{"formula": "KPt2Se3", "sg": "R-3m, no. 166", "xc": "PET-OMat-S (machine-learned potential)", "ΔHf [eV per atom]": -0.6}
{"formula": "SnPtO4", "sg": "P2/m", "xc": "r2SCAN", "remark": "without LO-TO splitting", "highest-frequency Γ mode without LO–TO splitting [cm^-1]": 786}
{"formula": "CuNiCo4", "sg": "F-43m, no. 216", "xc": "r2SCAN+rVV10", "ΔHf [eV per atom]": 0.2}
{"formula": "Ruddlesden-Popper distrontium titanate", "sg": "I4/mmm, no. 139", "case": "sheared by +1.2% between the [110] and [001] axes", "xc": "PBEsol", "total energy per atom referenced to zero strain [meV atom⁻¹]": 0.424, "shearing stress (τ) [GPa]": 0.846}
{"formula": "SnGe2S6", "sg": "C2/c", "xc": "PBEsol", "static εr": 10}
{"formula": "Ca3GeO", "sg": "Imma, no. 74", "case": "(001)-plane biaxial strain: +2.25%", "xc": "HSE06", "remark": "without LO-TO splitting", "highest-frequency Γ mode without LO–TO splitting [cm^-1]": 369}
{"formula": "Hf3TiIn", "sg": "Imm2", "xc": "MACE-MPA-0 (machine-learned potential)", "remark": "without LO-TO splitting", "highest-frequency Γ mode without LO–TO splitting [cm^-1]": 162}
{"formula": "Al5P4Sb", "sg": "I-4m2", "xc": "PBEsol", "remark": "doubtful", "electron effective mass [m_e]": 0.34}